We ran r2SCAN on TiMoSTe3 in #156 and found that its calculated gap between filled and empty levels is 0.099 eV.
We ran HSEsol on SrZnC2O6 in #148 and found that its calculated widest gap near the Fermi level is 5.920 eV and its calculated gap between filled and empty levels is 5.920 eV.
We ran r2SCAN on a chlorine-on-tellurium substitution (next to 2 Hg and 2 Zn) in ordered Hg0.5Zn0.5Se0.25Te0.75 in #115 (1 of 12 replaced) and found that its lattice constant a is 4.388 Å, its lattice constant c is 12.69 Å, its mean distance from the doped site to its 4 nearest neighbours is 2.970 Å and its change in volume per atom is 0.998 %.
When Sc2HfPd9 in #123 is calculated with PBEsol, the density of states within about 0.4 eV of the Fermi level is 0.559 states/eV per atom.
When the (100) surface of BaPtIn3 in P4/nmm (7.2 Å film) is calculated with HSE12s (remark: doubtful: it includes the strain energy of another functional's geometry), the surface energy is 0.7 J/m².
When a (110)-oriented film of CaLa4Au5 (approximately 10 Å thick, {110} in cubic notation, with lithium replacing the outermost calcium) is calculated with HSE06, the calculated band gap is 0.0 eV.
When a zirconium-on-titanium substitution (8-fold site) in Ti5Ge3O in #193 (1 of 20 replaced) is calculated with PBEsol+DMFT, the largest lasting moment of a d shell in the paramagnet is 0.154 μB and the largest instantaneous moment of a d shell is 1.646 μB.
When a 2D sheet of Bi2STeI2 in #6 (3L) is calculated with rVV10 (remark: doubtful), the ionization energy is 6.3 eV.
When HfTiGe (0 0 1) in #139 (22.1 Å thick film) is calculated with WC (remark: doubtful: it includes the strain energy of another functional's geometry), the surface energy is 1.9 J/m².
We ran HSE06 on beta-cristobalite SiO2 in #122 and found that its median energy of the optical transitions is 15.82 eV.
We ran LDA on O substituting for B in tetragonal Fe2B in I4/mcm (25% O) and found that its density of states within about 0.4 eV of the Fermi level is 0.754 states/eV per atom, its spin polarisation near the Fermi level is -39.41 %, its net spin moment of the cell is 18.69 μB and its largest spin moment on one atom is 2.384 μB.
We ran PBEsol on ordered Ba0.25Sr0.5Ca0.25O in #123 and found that its volume is 17 Å³ per atom.
When Mo5WFe2S8 in P1 is calculated with HSE06 (remark: doubtful: it includes the strain energy of another functional's geometry), the energy of mixing from Mo3FeS4 and W3FeS4 in the P-1 structure is -5.483 meV/atom.
When Pd3AuBi2Sb6 (0001) in #148 (3.7 Å thick film) is calculated with PET-OMat-S (machine-learned potential), the surface energy is 0.4 J/m².
When HfTiCrSi2 in #65 is calculated with optB86b-vdW, the calculated band gap is 0.0 eV.
We ran OFR2 on a (101)-oriented film of Ir3Si (~11 Å thick) and found that its work function is 5.0 eV.